First-principles data

Within ωB97M-V/C-PCM//B3LYP-D4 with no outer waters, the reaction of [Ag(H2O)5]⁺ with NO3⁻ in water yielding dissolved [Ag(NO3)(H2O)3] plus 2 H2O (ligand, in any protonation state: nitrate) (remark: the same calculation in ωB97M-V/SMD missed its lab check; a structure keeps a stray imaginary mode) is found to have a log10 K_assoc at T = 25 °C of 1.2.
Al/Ta co-doped tetragonal ZrO2 (P42/nmc) with 3.12% Al and 3.12% Ta on the cation sites (fully relaxed, single Zr30AlTaO64 SQS) was studied in DFT (LDA) (remark: not checked against measurements), where its shortest edge length of the pseudo-cubic unit cell equals 5.019 Å, its intermediate pseudocubic lattice constant equals 5.025 Å and its length of the longest pseudocubic cell edge equals 5.107 Å.
Sc on Si's site in 4H-SiC (P63mc) (on the quasi-cubic site of Si, net spin 1 μB at charge 0 and 0 μB at charge -1) was studied in DD-r2SCAN (remark: from an extrapolated curve; such barriers missed their lab check, and real ones can be far lower), where its ΔEb for hole capture, q = -1 (classical, from potential energy curves along the configuration coordinate) equals 0.07 eV.
Mg substituting for Ga at a c-type threading screw dislocation (TSD) in gallium(III) nitride (P63mc) ([0001] Burgers vector, [0001] line, energetically preferred core among those found, defect–defect distance along the line 10.4 Å) was studied in HSE06 on r2SCAN geometries (remark: the same calculation in r2SCAN missed its lab check in Si), where its binding energy to the dislocation (positive = attractive) at a Fermi level 1.36 eV above the VBM equals 1.11 eV and its binding energy to the dislocation (positive = attractive) at a Fermi level 3.07 eV above the VBM equals 0.73 eV.
Within PBEsol on rescaled r2SCAN geometries, a free-standing 0.7 nm thick (10-10) film of Ru (P63/mmc) (6 atomic layers, both faces Ru-terminated and cut 0.78 Å above the next layer, with 8.7 N atoms/nm² adsorbed in an ordered layer on the top face) (remark: functionals differ widely on its moments) is found to have a highest atom-resolved magnetic moment of 0.22 μ_B, a lowest signed atom-resolved magnetic moment (positive along the largest moment) of 0.00 μ_B and a signed sum of atomic magnetic moments in the 7-atom cell of 0.31 μ_B.
Within CCSD(T)//ωB97X-D3(BJ), the reaction TiH(g) → Ti(g) + H(g) (remark: not checked against measurements; a ground state's spin is unsure) is found to have a BDE(0 K) of 2.11 eV.
Within CCSD(T)//ωB97X-D3(BJ), the gas-phase dissociative electron attachment e⁻ + AlCl(AsH3) → AlCl⁻ + AsH3 (remark: not checked against measurements) is found to have a thermodynamic energy threshold E_thr at 0 K of -0.10 eV.
Within r2SCAN+rVV10, a surface Si atom (bonded to 3 O, and to O of the adsorbate; 2.3 Å below the adsorbate-free surface's top heavy atom) beside reacted N2O (turned into CH3N2O (with CH3 from the slab, on Si)) on CH3-functionalized α-cristobalite SiO2(101) with 4.9 Si–CH3 sites/nm² (surface coverage 0.61 nm⁻²) (remark: other products may be lower) is found to have a Si–O bond length of 1.61 Å and a r(Si_surf–O_ads) of 1.66 Å.
Within r2SCAN+rVV10 on r2SCAN geometries, interstitial Mo in amorphous SiBCN containing 8% H (defect charge 0, energetically preferred site of each cell, arithmetic mean over cells) (remark: not checked against measurements; the glass is a bond-switching model; the guest binds to a flaw of the glass in some cells; the glass settled further in some cells) is found to have an incorporation energy with respect to bulk Mo of 0.38 eV and a solution energy relative to an isolated Mo atom of -5.61 eV.
Within DFT-HSE06, substitutional hydrogen on an oxygen site (H_O) in amorphous InGaZnO4 (mean over 7 sites with 1 In + 1 Ga + 1 Zn around the site, Fermi level at the conduction band minimum, against ½O2 and ½H2) (remark: a learned potential made the glass; not checked against measurements) is found to have a charged-state formation energy (q = +1) of 3.19 eV.
ZnF on Rh(111) was studied in rev-vdW-DF2, where its net atoms-in-molecules (AIM) charge of the adsorbate equals 0.09 e, its adsorption-induced work function change at a coverage of one adsorbate per 1.01 nm² equals 0.99 eV and its highest-frequency harmonic mode of the adsorbate equals 622 cm-1.
Within DFT-r2SCAN, S on the Al site at the Σ3 (111)[1-10] symmetric tilt grain boundary of CsCl-type NiAl (7.04 solutes per nm² of boundary) (remark: the solute changed the boundary's structure) is found to have a minimum S-Ni distance of 2.14 Å, a minimum S-Al distance of 2.41 Å, a net atomic charge of the S solute from Bader analysis of -1.14 e and a normal expansion relative to the clean grain boundary of 0.45 Å.
Within r2SCAN+rVV10, polar orthorhombic HfO2 (space group 29) with cation-site Sc at 6.25% and compensating O vacancies on 1.56% of the O sublattice (fully relaxed, one Hf30Sc2O63 SQS, uniform shift-across (SA) switching path through Pbcm, O passing through the cation planes) (remark: this method missed its lab check; real films switch at far lower fields) is found to have an intrinsic coercive field for forward switching, from the steepest slope of the energy path of 18.4 MV/cm and an intrinsic coercive field from the maximum slope of the switching path, backward of 18.1 MV/cm.
Within DFT-HSE06, a silicon vacancy neighboring an oxygen interstitial defect in c-silicon (lowest-energy structure taken separately for each charge) (remark: a charge isn't stable at this strain) is found to have a thermodynamic transition level ε(+1/0) relative to the valence band maximum at a hydrostatic volumetric strain of -1.5% of -0.075 eV, a charge transition level ε(+1/0) relative to the VBM at -2% biaxial strain in the (001) plane, most favorable defect orientation of -0.499 eV, a charge transition level ε(+1/0) relative to the VBM at +2% biaxial strain in the (001) plane, most favorable defect orientation of -0.062 eV and an ε(+1/0) − E_VBM for the lowest-energy orientation under [110] uniaxial stress at -1% strain of -0.098 eV.
Within DLPNO-CCSD(T)/CBS//B3LYP-D4 plus ωB97M-V/SMD solvation, aqueous-phase scission of the silicon–tin bond in SiH2(OH)-SnH3 (a molecular model for SiGeSn) by the HF2⁻ ion (with 3 extra water molecules treated explicitly, 1 mol L⁻¹ etchant, direct pathway involving no adduct) (remark: this method missed its lab check) is found to have a G_rel of the 4th TS (2 hydrogen transfers, 25 °C, zero at separated reactants) of 14.1 kJ mol⁻¹ and a product-complex free energy at 25 °C, referenced to the free reactants of -88.1 kJ mol⁻¹.
Within DFT (LDA), anatase TiO2 ((001) film strained 50% of the way to the lattice of LaNiO3, space group I41/amd, the ideal anatase cell's axes a ≤ b) (remark: the same calculation in PBEsol on the r2SCAN+rVV10 structure missed its lab check) is found to have an ε∞,aa of 6.91, an electronic dielectric constant ε∞ along b of 6.91 and a high-frequency relative permittivity parallel to the c axis of 6.30.